First-principles data

When a neutral Sb monovacancy (site 2 of 2) in ordered Ga₀.₅Al₀.₅Sb in C222 (24-atom cell, from the pure elements) is calculated with PET-OMat-S (machine-learned potential), the ΔE_f is 2.84 eV.
When a neutral In vacancy (site 4 of 8) in In8Te2Se3S3 in Pm (32-atom cell, from the pure elements) is calculated with HSE06+D3(BJ) (remark: doubtful: it includes the strain energy of another functional's geometry), the ΔE_f is 2.83 eV.
When a neutral Co-on-Ru antisite in Ti₃MoRuCo in P4mm (24-atom cell, from the pure elements) is calculated with PET-OMat-S (machine-learned potential), the ΔE_f is 0.73 eV.
When a neutral Sn monovacancy in PbSn₂SSe₂ in I4/mmm (30-atom cell, from the pure elements) is calculated with LDA+SOC (remark: doubtful: it includes the strain energy of another functional's geometry), the ΔE_f is 1.23 eV.
When a neutral Ti vacancy (site 2 of 2) in TiMoSeTe3 in P3m1 (36-atom cell, from the pure elements) is calculated with r²SCAN+rVV10, the ΔE_f is 3.51 eV.
When a neutral Co monovacancy (next to 10 Co and 2 V) in VCo₇ in Fm3̄m (32-atom cell, Co-rich) is calculated with MACE-MPA-0 (machine-learned potential), the ΔE_f is 1.88 eV.
We ran PBEsol on a neutral In vacancy in InAl5PAs5 in P3m1 (48-atom cell, from the pure elements) (remark: doubtful) and found that its ΔE_f is 2.57 eV.
When a neutral Pb-on-Te antisite (site 4 of 7) in Pb3CdSn3Te7 in P1 (28-atom cell, from the pure elements) is calculated with r²SCAN+rVV10+SOC (remark: doubtful: it includes the strain energy of another functional's geometry), the ΔE_f is 1.60 eV.
When a neutral Cu-on-Sn antisite (site 2 of 2) in Pd₁₂CuSn₃ in P4/mmm (32-atom cell, from the pure elements) is calculated with r²SCAN+SOC (remark: doubtful: it includes the strain energy of another functional's geometry), the ΔE_f is 1.75 eV.
We ran TM on a neutral N interstitial in La2Ag2SiSn in P3m1 (24-atom cell, from the pure elements) (remark: doubtful: it includes the strain energy of another functional's geometry) and found that its ΔE_f is -1.07 eV.
We ran r²SCAN+SOC on a neutral Hf monovacancy (site 2 of 2) in Hf₂Nb₂TiC₅ in R3m (40-atom cell, from the pure elements) (remark: doubtful: it includes the strain energy of another functional's geometry) and found that its ΔE_f is 6.71 eV.
We ran PET-OMAD-S (machine-learned potential) on a neutral Al interstitial in LaAg2Al3 in P6/mmm (36-atom cell, from the pure elements) and found that its ΔE_f is 1.22 eV.
We ran r2SCAN on a neutral Hf interstitial in Hf6PdAs2 in P31m (27-atom cell, from the pure elements) and found that its ΔE_f is 4.06 eV.
When a neutral Mg monovacancy (site 2 of 2) in ordered Mg₂Sn₀.₅Si₀.₅O₄ in P3m1 (42-atom cell, from the pure elements) is calculated with PBEsol, the ΔE_f is 10.21 eV.
We ran PBEsol on a neutral Pt monovacancy (site 3 of 3) in La₂Pt₄AlGe₃ in P4̄m2 (30-atom cell, from the pure elements) and found that its ΔE_f is 2.70 eV.
We ran MACE-MPA-0 (machine-learned potential) on a neutral Pb-on-Se antisite (site 3 of 3) in Pb₃SnSe₄ in Pmn2₁ (32-atom cell, from the pure elements) and found that its ΔE_f is 2.25 eV.
We ran r2SCAN on a neutral Sb interstitial in Ti₅In₂Sb in I4/mmm (32-atom cell, from the pure elements) and found that its ΔE_f is 3.81 eV.
We ran vdW-DF-C09 on a neutral P-on-In antisite (site 2 of 3) in ordered In₀.₅Al₀.₅P₀.₅Sb₀.₅ in Pmm2 (24-atom cell, from the pure elements) and found that its ΔE_f is 1.74 eV.
We ran HSE06 on a neutral C vacancy in Sn3Ge4C in P3m1 (32-atom cell, from the pure elements) (remark: doubtful: it includes the strain energy of another functional's geometry) and found that its ΔE_f is -2.24 eV.
We ran HSE06 on a neutral Zr monovacancy in Zr₂WSi₂ in P4/mbm (30-atom cell, from the pure elements) (remark: doubtful: it includes the strain energy of another functional's geometry) and found that its ΔE_f is 5.12 eV.
We ran r²SCAN+SOC on a neutral Ti-on-In antisite in Ti₃In in Pm3̄n (32-atom cell, In-rich) and found that its ΔE_f is 1.29 eV.
We ran PET-OMat-S (machine-learned potential) on a neutral Sn monovacancy (site 1 of 2) in Pd₁₅AgSn₄ in P4/mmm (40-atom cell, from the pure elements) and found that its ΔE_f is 3.30 eV.
We ran r2SCAN on a neutral Mg-on-Ga antisite in MgPt2Ga in P63/mmc (32-atom cell, from the pure elements) and found that its ΔE_f is 0.14 eV.
We ran r2SCAN on a neutral In-on-Ga antisite (site 3 of 3) in ordered In₀.₂Ga₀.₆Al₀.₂N in R3m (40-atom cell, from the pure elements) and found that its ΔE_f is 1.51 eV.
When a neutral Mg monovacancy in MgZn₂O₃ in P3̄m1 (48-atom cell, from the pure elements) is calculated with r²SCAN+rVV10, the ΔE_f is 8.20 eV.
We ran MACE-MPA-0 (machine-learned potential) on a neutral S-on-Se antisite (site 2 of 3) in Ge₆SSe₃Te₂ in P3m1 (36-atom cell, from the pure elements) and found that its ΔE_f is 0.07 eV.
We ran PBEsol on a neutral Ir-on-Sc antisite in Sc₂IrBiO₈ in Cmmm (24-atom cell, from the pure elements) (remark: not the ground state; doubtful) and found that its ΔE_f is 6.92 eV.
We ran WC on a neutral Co-on-Si antisite (site 2 of 3) in Co₂WSi₃ in P4̄m2 (24-atom cell, from the pure elements) (remark: doubtful: it includes the strain energy of another functional's geometry) and found that its ΔE_f is 2.94 eV.
We ran SOGGA on a neutral O monovacancy (site 6 of 8) in Mg₃Al₂GeO₈ in Cm (28-atom cell, from the pure elements) and found that its ΔE_f is 6.46 eV.
We ran WC on a neutral In-on-Sb antisite (site 5 of 8) in ordered In₀.₁₂₅Ga₀.₇₅Al₀.₁₂₅Sb in P1 (32-atom cell, from the pure elements) (remark: doubtful: it includes the strain energy of another functional's geometry) and found that its ΔE_f is 1.24 eV.
We ran LDA on a neutral Nb monovacancy (site 2 of 2) in TiNb₂WAl₁₂ in Cmm2 (48-atom cell, from the pure elements) (remark: doubtful: it includes the strain energy of another functional's geometry) and found that its ΔE_f is 2.57 eV.
We ran SevenNet-0 (machine-learned potential) on neutral interstitial F in Na₃Ba₃PBi₂ in P31m (27-atom cell, from the pure elements) and found that its ΔE_f is -4.44 eV.